{"formula": "ordered Sc0.5In0.5N", "sg": "P-4m2", "xc": "DFT-PBEsol", "frequency of the lowest Γ-point optical mode (negative values denote imaginary frequencies) [cm-1]": 159.7, "average ε∞": 6.874, "directionally averaged long-wavelength refractive index": 2.622}
{"formula": "HfSc2N", "sg": "Immm", "case": "-1.2% biaxial strain in the (001) plane", "xc": "DFT (r2SCAN)", "frequency of the lowest Γ-point optical mode (negative values denote imaginary frequencies) [cm-1]": 163.8}
{"formula": "Ga2Pd3B", "sg": "Pmm2", "xc": "DFT-PBEsol", "frequency of the lowest Γ-point optical mode (negative values denote imaginary frequencies) [cm-1]": 60.25}
{"formula": "AlNbO4", "sg": "Pnc2", "case": "+2.4% uniaxial strain along [100]", "xc": "DFT (r2SCAN)", "frequency of the lowest Γ-point optical mode (negative values denote imaginary frequencies) [cm-1]": 148.7}
{"formula": "strontium telluride", "sg": "P63/mmc", "xc": "DFT (r2SCAN)", "frequency of the lowest Γ-point optical mode (negative values denote imaginary frequencies) [cm-1]": 79.62}
{"formula": "VPtTe3S", "sg": "P3m1", "xc": "rVV10", "frequency of the lowest Γ-point optical mode (negative values denote imaginary frequencies) [cm-1]": 30.45}
{"formula": "AlZn3Sc4", "sg": "R-3m", "xc": "PET-MAD-S 1.6 (machine-learned potential)", "frequency of the lowest Γ-point optical mode (negative values denote imaginary frequencies) [cm-1]": 95.59}
{"formula": "Rb4ClBr3", "sg": "Pm-3m", "case": "-1.2% uniaxial strain along [110]", "xc": "PET-MAD-S 1.6+D3(BJ) (machine-learned potential)", "frequency of the lowest Γ-point optical mode (negative values denote imaginary frequencies) [cm-1]": 32.28}
{"formula": "AuNbTiHf", "sg": "P4mm", "xc": "SevenNet-l3i5 (machine-learned potential)", "remark": "doubtful: it relaxed to a cell whose proportions differ from the given one's by over 8%", "frequency of the lowest Γ-point optical mode (negative values denote imaginary frequencies) [cm-1]": 70.28}
{"formula": "ordered NiSn1.25Ge0.75", "sg": "P-43m", "xc": "PET-OMat-S (machine-learned potential)", "frequency of the lowest Γ-point optical mode (negative values denote imaginary frequencies) [cm-1]": 35.66}
{"formula": "ordered Al2Sb0.5P0.5Bi", "sg": "I-4", "xc": "MACE-MPA-0 (machine-learned potential)", "frequency of the lowest Γ-point optical mode (negative values denote imaginary frequencies) [cm-1]": 62.61}
{"formula": "Al2CuRh", "sg": "Fm-3m", "xc": "PET-OMat-S (machine-learned potential)", "frequency of the lowest Γ-point optical mode (negative values denote imaginary frequencies) [cm-1]": 129.1}
{"formula": "Heusler TiNi2Ga", "sg": "Fm-3m", "xc": "DFT-PBEsol", "frequency of the lowest Γ-point optical mode (negative values denote imaginary frequencies) [cm-1]": 121.2}
{"formula": "3R-copper(I) aluminate", "case": "+0.5% biaxial strain in the (10-10) plane", "xc": "DFT (r2SCAN)", "frequency of the lowest Γ-point optical mode (negative values denote imaginary frequencies) [cm-1]": 157.1, "mean κ_lat (T = 300 K) [W/(m K)]": 62.54, "lattice contribution to the thermal conductivity normal to the c axis at 300 K [W/(m K)]": 56.07, "κL along the c axis at 300 K [W/(m K)]": 75.48, "isotropic average of the lattice thermal conductivity tensor at 300 K in the absence of isotopic disorder [W/(m K)]": 63.43, "experiment": "unstrained CuAlO2 (delafossite, R-3m): thermal conductivity = 3.5 W/(m K) (298 K, bulk material), thermal conductivity = 3.5 W/(m K) (298 K)"}
{"formula": "β-tin", "case": "-3.6% uniaxial strain along [100], other dimensions held", "xc": "DFT-PBEsol", "frequency of the lowest Γ-point optical mode (negative values denote imaginary frequencies) [cm-1]": 44.61, "electron-phonon mass enhancement parameter λ": 0.732, "conduction-electron mean free path at 300 K [nm]": 10.28, "experiment": "unstrained Sn (I41/amd): electron–phonon coupling constant = 0.6 (by McMillan's formula)"}
{"formula": "SnV2", "sg": "I4/mmm", "xc": "GAM", "frequency of the lowest Γ-point optical mode (negative values denote imaginary frequencies) [cm-1]": 199.1}
{"formula": "B4N2PAs", "sg": "P3m1", "case": "+2.25% shear strain between [11-20] and [0001]", "xc": "DFT-PBEsol", "frequency of the lowest Γ-point optical mode (negative values denote imaginary frequencies) [cm-1]": 125.9}
{"formula": "MgAs2O6", "sg": "P-31m", "case": "-2.4% uniaxial strain along [11-20]", "xc": "SevenNet-l3i5 (machine-learned potential)", "frequency of the lowest Γ-point optical mode (negative values denote imaginary frequencies) [cm-1]": 169.4}
{"formula": "AuPN2", "sg": "I-42d", "xc": "BLYP", "frequency of the lowest Γ-point optical mode (negative values denote imaginary frequencies) [cm-1]": 58.39}
{"formula": "ordered In0.2Ga0.6Al0.2Sb", "sg": "R3m", "case": "+2% biaxial strain in the (0001) plane, other dimensions held", "xc": "DFT (r2SCAN)", "frequency of the lowest Γ-point optical mode (negative values denote imaginary frequencies) [cm-1]": 32.01}
{"formula": "AlZnNi3Ca", "sg": "P2/m", "case": "-1.5% uniaxial strain along [100], other dimensions held", "xc": "DFT (r2SCAN)", "frequency of the lowest Γ-point optical mode (negative values denote imaginary frequencies) [cm-1]": 124.3}
{"formula": "ZrVSn", "sg": "I4/mmm", "xc": "HSEsol+SOC", "frequency of the lowest Γ-point optical mode (negative values denote imaginary frequencies) [cm-1]": 97.97}
{"formula": "ordered Ge0.25Si0.75", "sg": "P-3m1", "xc": "PET-OMAD-S (machine-learned potential)", "frequency of the lowest Γ-point optical mode (negative values denote imaginary frequencies) [cm-1]": 59.73}
{"formula": "BaTiF6", "sg": "Fm-3m", "xc": "DFT (LDA)", "frequency of the lowest Γ-point optical mode (negative values denote imaginary frequencies) [cm-1]": -40.25}